First-principles data

| crystal | symmetry | case | functional | remark | ΔE_f [eV per atom] | expt. |
|---|---|---|---|---|---|---|
| TiNi2Al | #225 | - | DFT (LDA) | doubtful: it includes the strain energy of another functional's geometry | -0.6 | - |
| HfGeZrTiO8 | Pm | - | optB88-vdW | doubtful: it includes the strain energy of another functional's geometry | -3.2 | - |
| Hf2Sn2TeS3Se4 | - | sheet | PET-OMat-S (machine-learned potential) | - | -0.8 | - |
| InGaAlP3 | #44 | - | DFT-PBE | - | -0.4 | - |
| Zn5S4Te | #119 | - | DFT-PBEsol | doubtful: it includes the strain energy of another functional's geometry | -0.7 | - |
| C49 ZrSi2 | - | - | DFT-PBEsol | - | -0.8 | formation enthalpy -151 kJ/mol (C49, 298 K) |
| Pt2Mo-type VNi2 | #71 | - | DFT-PBEsol | - | -0.3 | - |
| Cu5ZnS4Te2 | P3m1 | - | PBE+D3(BJ) | - | -0.2 | - |